MgScNb2N5 (Cm) / r2SCAN / volume 11.8 Å³ per atom
Mg₄Sc₅Ti₃S₁₆ (R3̄m) / r2SCAN / volume 21.0 Å³ per atom
ScSi₃N₅ (P2₁/m) / r2SCAN / volume 11.4 Å³ per atom
SiC₂F₈ (C2) / optB86b-vdW / volume 14.4 Å³ per atom
Zr₂PON (Pbca) / r2SCAN+rVV10 / volume 14.4 Å³ per atom
Cr₂SnSe₅ (P6̄m2) / r2SCAN+rVV10 / volume 22.2 Å³ per atom
Ba3NiTe4 (Pmmm) / r2SCAN / volume 38.2 Å³ per atom
zinc thiogallate (P4̄2m) / r2SCAN / volume 20.7 Å³ per atom
ZrV2O6 (Pbcn) / r2SCAN+U / volume 10.3 Å³ per atom
La₂PdAgBi₄ (P4/nmm) / r2SCAN+rVV10 / volume 27.6 Å³ per atom
NiSc3O6 (P-3m1) / r2SCAN+U / volume 11.9 Å³ per atom
Sr₂YCoO₅ (Cc) / r2SCAN+U / volume 13.1 Å³ per atom
ScGa₃O₃ (P2₁/m) / r2SCAN / volume 13.6 Å³ per atom
Rh₂WO₆ (P3̄1m) / r2SCANh / volume 10.3 Å³ per atom
SrInO₂(NO₂) (P2₁/m) / r2SCAN / volume 14.0 Å³ per atom
MgCoS₂ (Pmn2₁) / r2SCAN+rVV10 / volume 17.5 Å³ per atom